We ran DFT-PBEsol on Ta3W3Ru2 (Immm) (remark: without LO-TO splitting) and found that its highest optical phonon frequency at Γ is 223 1/cm. When Ti2AuAl (I4/mmm) is calculated with DFT-PBEsol (remark: without LO-TO splitting), the highest optical phonon frequency at Γ is 339 1/cm. We ran SevenNet-l3i5 (machine-learned potential) on calcium titanium sulfide (Pm-3m) (remark: without LO-TO splitting) and found that its highest optical phonon frequency at Γ is 350 1/cm. When Li2GeCl4 (I4/mmm) is calculated with rev-vdW-DF2 (remark: without LO-TO splitting), the highest optical phonon frequency at Γ is 438 1/cm. We ran PET-OMat-S (machine-learned potential) on Cu4TeSeS6 (P1) (remark: without LO-TO splitting) and found that its highest optical phonon frequency at Γ is 332 1/cm. We ran PET-OMat-S (machine-learned potential) on VCr5 (Cmmm) (remark: without LO-TO splitting) and found that its highest optical phonon frequency at Γ is 339 1/cm. We ran PET-OMat-S (machine-learned potential) on Fe7Re6 (R-3m) (remark: without LO-TO splitting) and found that its highest optical phonon frequency at Γ is 377 1/cm. We ran PET-OMat-S (machine-learned potential) on Co4In3Sn2Sb (P3m1) (remark: without LO-TO splitting) and found that its highest optical phonon frequency at Γ is 214 1/cm. When UWN4 (P4/mmm) (+0.5% biaxial strain parallel to (001)) is calculated with DFT-r2SCAN (remark: without LO-TO splitting), the highest optical phonon frequency at Γ is 747 1/cm. When Li2InGaS4 (I-42m) is calculated with DFT-PBEsol (remark: without LO-TO splitting), the highest optical phonon frequency at Γ is 390 1/cm. We ran PET-MAD-S 1.6 (machine-learned potential) on Ba2IrRhTa2F2 (P-4m2) (remark: without LO-TO splitting) and found that its highest optical phonon frequency at Γ is 193 1/cm. When Mg4PdCu2 (R-3m) is calculated with PET-OMat-S (machine-learned potential) (remark: without LO-TO splitting), the highest optical phonon frequency at Γ is 280 1/cm. When TaCoPtAl5 (Pmm2) is calculated with EAM (force field) (remark: doubtful: it relaxed to a cell whose proportions differ from the given one's by over 8%; without LO-TO splitting), the highest optical phonon frequency at Γ is 304 1/cm. We ran PET-OMat-S (machine-learned potential) on Ti5Rh4Pt (P4/mmm) (remark: without LO-TO splitting) and found that its highest optical phonon frequency at Γ is 275 1/cm. When Ti2NiSi2 (P4/mbm) is calculated with DFT-PBEsol (remark: without LO-TO splitting), the highest optical phonon frequency at Γ is 479 1/cm. When PbGeAs2O8 (C2/m) is calculated with SevenNet-l3i5 (machine-learned potential) (remark: without LO-TO splitting), the highest optical phonon frequency at Γ is 872 1/cm.